Calculated properties

## RuV2NbO8 (space group Cm)
PBE results
remark: doubtful: it includes the strain energy of another functional's geometry
formation enthalpy: -2.12 eV per atom

## SrTiO3 (space group Amm2)
GW (G0W0 from PBE) results
theoretical energy band gap: 3.57 eV
expt.: SrTiO3 (cubic perovskite, Pm-3m): band gap 3.2 eV

## CuAl5 (space group P-3m1), ε_[0001] = -1.5%, uniaxial
PBEsol results
frequency of the lowest Γ-point optical mode (negative values denote imaginary frequencies): 24.18 cm^-1

## WMo3Te8 (space group Imm2), ε_[001] = +1.5%, uniaxial
rVV10 results
unit cell dimension a: 3.587 Å
unit-cell edge length b: 28.36 Å
c-axis lattice parameter: 6.327 Å
density: 7.702 g cm⁻³
avg. NN distance rNN: 2.766 Å
shortest W–neighbor distance in the first coordination shell: 2.769 Å

## SrAl2TiO6 (space group P4/mmm), fixed BaAl2TiO6 cell
SCAN results
theoretical direct band gap: 0.913 eV

## HfAuGe (space group I4/mmm)
PET-MAD-S 1.6 (machine-learned potential) results
bulk modulus B: 145 GPa

## KInP2S7 (space group C2), -3% isotropic strain within the (010) plane
HSE06@PBE results
theoretical direct band gap: 3.132 eV

## GeSc2Te4, 2D sheet
PBE results
ionization energy: 5.38 eV